Calculations on Zn2CdHgAs8 (space group No. 21) with HSE06 (remark: doubtful: it includes the strain energy of another functional's geometry) yield an enthalpy of mixing ΔH_mix from the F222 end members ZnCdAs4 and ZnHgAs4 of 0.033 meV per atom.